Computed values

Crystal & Space group & Theory & Remark & Highest optical phonon frequency at Γ [cm^-1] \\
\hline
Nb$_{5}$Mo$_{4}$Co & P4/mmm & DFT (PBEsol) & without LO-TO splitting & 254 \\